Q: What does optB86b-vdW on r²SCAN geometries give for the point defect V_Al^{0} in Ti2AlN (P63/mmc, no. 194) (remark: not checked against measurements)?
A: The formation energy relative to bulk Al is 3.13 eV.